Computed values

formula; space group; case; theory; remark; bulk modulus [GPa]; experiment
Ag1 Ga1 Pd1 Zn1; F-43m, cubic; -; PET-OMat-S (machine-learned potential); -; 107; -
Fe1 Ir1 Ni1 Ta1; Pmmm, orthorhombic; -; DFT-LDA; -; 276; -
Ba1 Br1 O6 Rh1; P312, trigonal; -; DFT (PBEsol); -; 95; -
In1 P3 Ti4; P6_3/mmc, hexagonal; -; MACE-MPA-0 (machine-learned potential); -; 110; -
Cd1 La1 Ni1; P-62m, hexagonal; -; MACE-MPA-0 (machine-learned potential); -; 58; -
Au2 Li7; P-31m, trigonal; -; SevenNet-l3i5 (machine-learned potential); -; 27; -
As2 Cu2 Lu1; P-3m1, trigonal; -; MACE-MPA-0 (machine-learned potential); -; 99; -
MoNi7; P-6m2; -; EAM (force field); -; 151; -
La3 Lu1 O1; Pm-3m, cubic; -; DFT (r2SCAN); -; 55; -
Cu; Fm-3m, cubic; -; MACE-MPA-0 (machine-learned potential); -; 131; bulk modulus = 140 GPa (cold-drawn)
Ag2 Ni7; P-62m, hexagonal; using the Ni7Cu2 cell parameters; EAM (force field); -; 207; -
TiNi6Si; P4/mmm; -; hybrid DFT (HSE06); -; 223; -
Sr1 Te4 Y2; P2/m, monoclinic; -; DFT (r2SCAN); -; 33; -
Cu1 Li2 P1 S4; Pc, monoclinic; -; PET-MAD-S 1.6 (machine-learned potential); -; 45; -
Cl6 Na1 Ti2; P-31m, trigonal; -; DFT (PBEsol); doubtful: it relaxed to a cell whose proportions differ from the given one's by over 8%; 26; -
Fe2 Ni1 Pd3; C2/m, monoclinic; -; MACE-MPA-0 (machine-learned potential); -; 168; -
Al4 V1; Im-3m, cubic; -; DFT (PBEsol); -; 79; -
At2 Cl1 La1; R3m, rhombohedral; -; r2SCAN+D3(BJ); -; 20; -
Ba1 O12 Sr3 Ti4; Amm2, orthorhombic; -; rigid-ion Morse (force field); -; 167; -
KBaP; F-43m; -; CAM-B3LYP; -; 27; -
As5 Ga1 In4; R-3m, rhombohedral; -; MACE-MPA-0 (machine-learned potential); -; 65; -
Co1 Cu3 Ni4 O8; R-3m, rhombohedral; -; CHGNet 0.3.0 (machine-learned potential); -; 158; -
Ge1 Hf1 Ir1 Mn1; F-43m, cubic; -; vdW-DF3-opt1; -; 217; -
GaBr2I; C2/m; -; r2SCAN+D3(BJ); -; 18; -
Cu4 In3 Sn3; P3m1, trigonal; -; PET-OMat-S (machine-learned potential); -; 65; -
rhombohedral perovskite KNbO3; -; -; DFT (PBEsol); -; 135; KNbO3 (orthorhombic, Amm2): bulk modulus = 143 GPa (300 K, isothermal, Murnaghan fit to 12 GPa, high-pressure X-ray diffraction)
Ca1 Ga1 Pb1 Pt2; P4/nmm, tetragonal; -; DFT (PBEsol); -; 96; -
As2 Bi3 Sb1 Y6; C2/m, monoclinic; -; PET-MAD-S 1.6 (machine-learned potential); -; 57; -
Ge3 Ni1 Pd3 Ti2; Amm2, orthorhombic; -; SevenNet-l3i5 (machine-learned potential); -; 149; -
Au1 Ge1 Sb1; F-43m, cubic; -; DFT (r2SCAN); -; 86; -
Cl3 Cs1 Ta1; P6_3/mmc, hexagonal; -; MACE-MPA-0 (machine-learned potential); -; 18; -
DyCsSe2; R-3m; -; MACE-MPA-0 (machine-learned potential); -; 34; -